Computed values

## IrO9P3 (P-1)
the Bethe-Salpeter equation for an X-ray absorption spectrum (on r2SCAN's bands) results
X-ray absorption cross section at the first maximum of the phosphorus K edge from the Bethe–Salpeter equation: 0.86 Mb

## AsCa3P2 (P-62m)
the Bethe-Salpeter equation for an X-ray absorption spectrum (on r2SCAN's bands) results
X-ray absorption cross section at the first maximum of the phosphorus K edge from the Bethe–Salpeter equation: 0.23 Mb

## CsZnPO4 (Pnma)
the Bethe-Salpeter equation for an X-ray absorption spectrum (on r2SCAN's bands) results
X-ray absorption cross section at the first maximum of the phosphorus K edge from the Bethe–Salpeter equation: 0.59 Mb

## CdSiP2 (I-42d)
the Bethe-Salpeter equation for an X-ray absorption spectrum (on r2SCAN's bands) results
X-ray absorption cross section at the first maximum of the phosphorus K edge from the Bethe–Salpeter equation: 0.27 Mb